aniline adsorbed on bare NiAl(110), associative (non-dissociative) adsorption at 1.08 nm⁻² by vdW-DF2 → shortest bond from adsorbate N to surface Al 2.28 Å
aniline adsorbed on amorphous Al2O3 with 7.2 OH per nm², associative (non-dissociative) adsorption at 0.90 nm⁻² by r2SCAN+rVV10 (remark: one small patch, and a learned potential made the glass; the surface is metastable, as it has a lower form) → shortest bond from adsorbate N to surface Al 2.11 Å, largest change in C-N bond length on adsorption 0.046 Å, largest change in N-H bond length on adsorption 0.012 Å, largest change in C-C bond length on adsorption -0.010 Å